RbAuBr3 (C2/m) by r2SCAN+rVV10 -> field gradient Vzz (Rb) -0.93 ×10²¹ V/m², field gradient's asymmetry (Rb) 0.97, quadrupole coupling size (Rb) 3.01 MHz, highest NQR line (Rb) 1.72 MHz